Formula; System; Method; Remark; Result
oxidative addition Ru(C6H6)(g) + H2(g) → RuH2(C6H6)(g); -; ωB97M-V//ωB97X-D3(BJ) (ωB97X-V for some structures); this method missed its lab check on transition metals' reaction enthalpies; "reaction enthalpy ΔH_r (298 K) -126.2 kJ mol⁻¹; ΔG_rxn (100 °C, 1 bar) -83.6 kJ mol⁻¹; ΔG_rxn (200 °C, 1 bar) -71.4 kJ mol⁻¹; ΔG_rxn (300 °C, 1 bar) -58.9 kJ mol⁻¹; ΔG_rxn (400 °C, 1 bar) -46.4 kJ mol⁻¹"
polar o-HfO2 with 3.12% of the cations replaced by Co and 1.56% of the O sites left vacant as compensation; fully relaxed, one Hf31CoO63 special quasirandom structure (SQS), single-domain, x_1 along the long axis and x_3 along P, with P referenced to fluorite; r2SCAN; not checked against measurements; "elastic stiffness coefficient c44 (Voigt notation) 90 GPa; elastic stiffness coefficient c55 (Voigt notation) 84 GPa; elastic stiffness coefficient c66 (Voigt notation) 125 GPa"
single Hf atom on freestanding 1H-WSe2 monolayer with one Se vacancy in the top Se layer; as adsorbed, incident from above, supercell with 80 atoms in the sheet; HSE06+rVV10 on r²SCAN+rVV10 geometries; -; "highest occupied eigenvalue aligned to the electrostatic vacuum potential on the atom's side -5.14 eV; lowest unoccupied level relative to vacuum on the atom side -3.27 eV"
rock-salt magnesium oxide; substitutional gallium impurity at the magnesium site (Ga_Mg), charge +1, atom: O with 1 Ga at 2.03 Å and 5 Mg at 2.12 to 2.20 Å, 2.0 Å from the defect; r²SCAN ΔSCF; such values missed their lab check; "ΔBE(O 1s) vs. defect-free bulk 0.75 eV; initial-state contribution to the O 1s core-level shift relative to the perfect crystal 0.98 eV; ΔE_B(O 1s) due to final-state effects (vs. the pristine host) -0.23 eV"
amorphous RuO2 film on Ru(0001) bearing 3.8 OH/nm² (model of the native oxide on Ru); "HfCl4 adsorbed on a full inhibitor layer of acetylacetone (enol) (bound by Hacac + OH* → C5H7O2* + H2O; 2.5 per nm²), less one molecule per cell,, 1.57 nm² supercell"; transition-state theory on optB88-vdW//r²SCAN+rVV10; "not checked against measurements; its electronic state is in doubt; one patch of a glass that a learned potential made; with estimated vibrations"; "Arrhenius activation energy E_a,des for desorption of the intact molecule, T = 250 °C 1.87 eV; log10[k_des,mol (s⁻¹)] at 150 °C -3.5; log10[k_des,mol (s⁻¹)] at 250 °C 0.8; log10[k_des,mol (s⁻¹)] at 350 °C 3.6"
clean (110) surface of molybdenum; "bis(ethylbenzene)molybdenum adsorbed on a full inhibitor layer of bis(dimethylamino)dimethylsilane (bound by SiMe2(NMe2)2 → SiC6H17N2* + ½ H2; 2.0 per nm²), less one molecule per cell,, 1.54 nm² supercell, gas pressure 10 Pa"; transition-state theory on rev-vdW-DF2//r²SCAN+rVV10; "not checked against measurements; a structure isn't fully relaxed; with estimated vibrations"; common logarithm of the fraction of sites occupied by the intact molecule at equilibrium at 250 °C, disregarding reactions 0.0
adsorbed nickel cluster of 6 atoms on single-layer WSe2; lowest-lying isomer found, unreacted with the support; HSE06+D3(BJ)//r²SCAN+rVV10; "the same calculation in r2SCAN+rVV10 missed its lab check; rests on an intact structure that is metastable against reacting with the surface"; ΔE of fission into supported clusters of size 4 and 2 1.89 eV
4H-silicon carbide; substitutional chlorine impurity at the carbon site paired with a vacancy on the silicon sublattice (Cl_C–V_Si), 4H polytype, charge +1, spin 1, on the hexagonal site of Si and the quasi-cubic site of C, about Cs symmetry, nucleus: Si with 4 C at 1.83 to 1.91 Å, 1.83 Å from the atom with the most spin, mean of 4 alike; PBEsol on HSE06 geometries; the isotropic part lacks core polarization; "²⁹Si Fermi contact term 8.16 MHz; ²⁹Si anisotropic hyperfine parameter b (with A∥ = a + 2b) -0.45 MHz"